First-principles data

We ran r2SCAN on HSE06 geometries on a boron antisite on the nitrogen site adjacent to magnesium replacing boron (B_N–Mg_B) in h-boron nitride (experimental lattice parameters, q = +2, S = 1/2, approximately Cs symmetry) and found that its net unpaired spin on all boron atoms combined is 0.74 electrons, its net unpaired spin on all magnesium atoms combined is 0.07 electrons and its net unpaired spin on all nitrogen atoms combined is 0.19 electrons. When boron replacing carbon adjacent to chlorine replacing carbon (B_C–Cl_C) in 4H-silicon carbide (4H, charge state -1, spin 1/2, hk configuration on the C sublattice, near-C1 symmetry) is calculated with DD-PBE0 on HSE06 geometries, the net unpaired spin on all boron atoms combined is 0.00 electrons, the net unpaired spin on all carbon atoms combined is 0.31 electrons, the net unpaired spin on all chlorine atoms combined is 0.02 electrons and the net unpaired spin on all silicon atoms combined is 0.67 electrons.